Computed values

Ru (ruthenium) (P63/mmc), isolated 1.17 nm thick (10-10) slab, 10 atomic layers, both faces Ru-terminated and cut 0.78 Å above the next layer, with 8.7 H atoms/nm² adsorbed in an ordered layer on the top face by r2SCAN (remark: magnetic here, unlike the bulk, perhaps spuriously) -> H height above the topmost atom of the film 0.97 Å, minimum distance between adsorbed H and its nearest Ru neighbor 1.82 Å